At the r2SCAN level, Si (C2/m) (+2.4% biaxial strain in the (010) plane) shows a lowest optical phonon at the zone centre (negative if imaginary) of 107.0 cm⁻¹.
At the MACE-MPA-0 (machine-learned potential) level, Sc2AgLiSe4 (I-4) shows a lowest optical phonon at the zone centre (negative if imaginary) of 33.99 cm⁻¹.
At the rVV10 level, C14H10N2 (P21/c) (under 1 GPa pressure) shows a lowest optical phonon at the zone centre (negative if imaginary) of 61.01 cm⁻¹.
At the PBEsol level, Al8Co2Ni2W3Ru (Fmmm) shows a lowest optical phonon at the zone centre (negative if imaginary) of -46.83 cm⁻¹.
At the r2SCAN level, Tl4MoS4 (P-43m) (remark: doubtful) shows a lowest optical phonon at the zone centre (negative if imaginary) of 15.75 cm⁻¹.
At the PBEsol level, GaAl5As6 (Pmm2) (+1.2% biaxial strain in the (001) plane) shows a lowest optical phonon at the zone centre (negative if imaginary) of 62.87 cm⁻¹.
According to PET-OMAD-S (machine-learned potential), Au2In4Pb (I4mm) has a lowest optical phonon at the zone centre (negative if imaginary) of 12.26 cm⁻¹.
At the PBEsol level, Pd6CoFe (P4/mmm) shows a lowest optical phonon at the zone centre (negative if imaginary) of 103.8 cm⁻¹.